DFT results

When Cd3Zn5S5Se3 in Cm (+0.8% uniaxial strain along [010]) is calculated with SevenNet-0 (machine-learned potential), the energy relative to the unstrained cell is 0.260 meV/atom and the uniaxial stress, positive in tension is 0.442 GPa.

When Sr₂BiTaO₆ in Pmm2, orthorhombic is calculated with r²SCAN, the lowest optical phonon at the zone centre (negative if imaginary) is -93.05 cm⁻¹.

We ran MACE-MPA-0 (machine-learned potential) on PdNiGe2 in Pmn21 (+4.5% uniaxial strain along [001]) and found that its energy relative to the unstrained cell is 7.342 meV/atom and its uniaxial stress, positive in tension is 3.509 GPa.

When VCoSi in F4̄3m, cubic is calculated with HSE, the calculated smallest direct gap is 1.935 eV.

We ran GGA-PBE on HfSiC₂ in P4̄m2, tetragonal and found that its shear modulus (Hill average) is 48.42 GPa, its Young's modulus (Hill average) is 132.9 GPa, its elastic constant C11 is 325.5 GPa, its elastic constant C12 is 61.35 GPa, its elastic constant C13 is 125.8 GPa and its elastic constant C33 is 288.2 GPa.

When BaCaSn₂O₆ in P4/mmm, tetragonal is calculated with SevenNet-0 (machine-learned potential), the formation energy is -2.17 eV/atom.

We ran GGA-PBE on CsYMn₂O₆ in P6̄m2, hexagonal (lattice fixed to that of RbYMn₂O₆) and found that its mean distance to the nearest neighbour is 2.069 Å and its mean distance from the Cs site to its 12 nearest neighbours is 2.841 Å.

We ran GGA-PBEsol on BaNbO₃ in Pm3̄m, cubic (lattice fixed to that of EuNbO₃) (remark: doubtful) and found that its density of states within about 0.2 eV of the Fermi level is 0.226 states/eV per atom.

We ran GLLB-SC on a freestanding sheet of Hf₃S₄Se₂ (-0.5% in-plane uniaxial strain perpendicular to the shortest lattice vector) and found that its calculated band gap is 1.87 eV.

We ran GGA-PBE on TlSe-type TlInTe₂ (+3% [100]/[001] shear strain) and found that its mean electron effective mass is 0.17 m_e.

When WMo₃S₈ in Pmm2, orthorhombic is calculated with rev-vdW-DF2, the hole mass (harmonic mean over directions) is 0.767 m_e.

When HfSnO₄ in Cmmm, orthorhombic (ε_biax = -2.25% in the (001) plane) is calculated with DFT-LDA, the calculated smallest direct gap is 2.279 eV.